DFT results

1. trigonal MgZn₅Se₄Te₂ [P31m, trigonal]: optB88-vdW (remark: doubtful: it includes the strain energy of another functional's geometry) formation energy from the elements -0.68 eV/atom
2. MgSiAs2 [Cm]: PBEsol formation energy from the elements -0.23 eV/atom